DFT results

r2SCAN + T-matrix and Boltzmann transport gives I on C's site in 3C-SiC [F-43m] (charge +1, no free-carrier scattering, 1e20 defects/cm³, 300 K, relaxation-time approximation) (remark: this method missed its lab check on dopants that give free carriers; the defect's scattering is probably a little low; may not be converged in the phonon mesh) a phonon frequency at 50% cumulative lattice thermal conductivity of 4.5 THz and a mean free path below which phonons carry 50% of the heat of 190 nm.